1. reaction Ir(MeCp)(chd)* → Ir(cyclo[C(CH2)CHCHCHCH])(chd)* + H* on Ir(211) precovered with 1.6 (MeCp) per nm², 1.82 nm² cell, chd: 1,3-cyclohexadiene: harmonic transition-state theory on RPBE//rev-vdW-DF2 (remark: an adsorbate's ring lies on the surface, and has nearly left its metal; may be too fast, as any rise to the separated fragments isn't counted; the reactant is unbound in this method, so this means little) log10 of the forward rate constant in s⁻¹ (200 °C) 13.0, log10 of the forward rate constant in s⁻¹ (300 °C) 13.1, log10 of the forward rate constant in s⁻¹ (400 °C) 13.1